Computed values

1. Mn2Fe5SiB2 (space group P4/mbm): r2SCAN electrons per atom (filled shells, B 2p) 2.8, band centre from the Fermi level (filled shells, B 2p) -4.71 eV